compound & symmetry & functional & E$_{form}$ [eV per atom] \\
\hline
intermetallic Sc$_{4}$Co$_{2}$Cd$_{2}$In$_{3}$ & P2/m & r2SCAN meta-GGA & -0.4 \\
chromium niobium vanadium oxide (CrNbVO$_{6}$) & Pc & r2SCAN+U & -2.7 \\
intermetallic Mn$_{4}$CoCuGa$_{2}$ & Pmn2$_{1}$ & r2SCAN meta-GGA & -0.2 \\
intermetallic LaCdIn & P6$_{3}$/mmc & r2SCAN meta-GGA & -0.6 \\
potassium silver niobium sulfide (KAg$_{2}$NbS$_{4}$) & Pma2 & r2SCAN+rVV10 & -0.8 \\
NaFeBr4 & P212121 & r2SCAN+rVV10 & -1.1 \\
intermetallic Cu$_{4}$Zn$_{3}$ & C2/m & r2SCAN meta-GGA & -0.1 \\
Eu$_{2}$SeF$_{2}$ & P$\bar{3}$m1 & r2SCAN+rVV10 & -3.4 \\